First-principles data

| Formula | Space group | Functional | Incompressibility [GPa] |
|---|---|---|---|
| I6 O18 Rb2 Ti1 | R-3 | r²SCAN | 28 |
| F7 Sr1 Ta1 | P21/m | r²SCAN | 59 |